{"compound": "amorphous oxide of Ga and Zn in the atomic ratio 1:1", "system": "Ga atom (bonded to 4 O; 3.63 Å from the defect) at an O vacancy holding one H (charge -1; as H on metal; the missing O was bonded to 2 Ga and 1 Zn; nearest metals Zn at 1.7 Å, Ga at 1.7 Å, Ga at 2.1 Å, Zn at 3.4 Å and Ga at 3.5 Å)", "method": "DFT (r2SCAN)", "remark": "not checked against measurements; a learned potential made the glass; metals trap two of the electrons; without the cell's charged background, about 0.2 eV higher per unit of positive charge; with the core hole its sign may differ", "initial-state Ga 1s binding-energy shift (relative to its element's mean in the defect-free film) [eV]": 0.22, "initial-state Ga 1s binding-energy shift (relative to the same atom without the defect) [eV]": 0.01}
{"compound": "amorphous oxide of In and Ga in the atomic ratio 1:5", "system": "Ga atom (bonded to 5 O; to 4 O without the defect; 2.62 Å from the defect) at interstitial H (charge -1; as a hydroxyl; nearest metals Ga at 2.6 Å, Ga at 2.6 Å, Ga at 2.7 Å, Ga at 2.8 Å and Ga at 3.0 Å)", "method": "DFT (r2SCAN)", "remark": "not checked against measurements; a learned potential made the glass; metals trap two of the electrons, and in HSE06 such forms are almost never as stable as charge +1; includes a lasting rearrangement of the glass; without the cell's charged background, about 0.2 eV higher per unit of positive charge; with the core hole its sign may differ", "initial-state Ga 1s binding-energy shift (relative to its element's mean in the defect-free film) [eV]": 0.04, "initial-state Ga 1s binding-energy shift (relative to the same atom without the defect) [eV]": 0.08}
{"compound": "amorphous oxide of In and Ga in the atomic ratio 1:2", "system": "Ga atom (bonded to 4 O; 3.93 Å from the defect) at interstitial H (charge -1; as H on metal; nearest metals Ga at 1.8 Å, In at 2.0 Å, In at 2.1 Å, Ga at 3.0 Å and Ga at 3.6 Å)", "method": "DFT (r2SCAN)", "remark": "not checked against measurements; a learned potential made the glass; usually not the lowest form at this charge; without the cell's charged background, about 0.2 eV higher per unit of positive charge; with the core hole its sign may differ", "initial-state Ga 1s binding-energy shift (relative to its element's mean in the defect-free film) [eV]": 0.19, "initial-state Ga 1s binding-energy shift (relative to the same atom without the defect) [eV]": -0.01}
{"compound": "amorphous oxide of Ga and Zn in the atomic ratio 5:1", "system": "Ga atom (bonded to 4 O; to 5 O without the defect; 2.35 Å from the defect) at an O vacancy (charge 0; the missing O was bonded to 3 Ga; nearest metals Ga at 1.5 Å, Ga at 1.5 Å, Ga at 2.4 Å, Ga at 2.9 Å and Ga at 3.3 Å)", "method": "DFT (r2SCAN)", "remark": "not checked against measurements; a learned potential made the glass; with the core hole its sign may differ", "initial-state Ga 1s binding-energy shift (relative to its element's mean in the defect-free film) [eV]": 0.11, "initial-state Ga 1s binding-energy shift (relative to the same atom without the defect) [eV]": 0.25}